{"compound": "MgRh2CuB", "space_group": "P4/mmm", "method": "r2SCAN", "bare intraband plasma frequency ħω_p [eV]": 2.39, "energy of the lowest plasmon mode [eV]": 15.84, "localized surface plasmon resonance quality factor −ε1/ε2 at 633 nm": 0.03, "solar absorptance αs (opaque) [%]": 42, "luminous transmittance T_lum for a 10 nm thin film [%]": 28, "width of the energy range where the principal components of Re ε differ in sign [eV]": 0.00}
{"compound": "ScBe13", "space_group": "Fm-3c", "method": "r2SCAN", "mean Bader charge on scandium atoms [e]": 1.58, "mean Bader charge on beryllium atoms [e]": -0.12}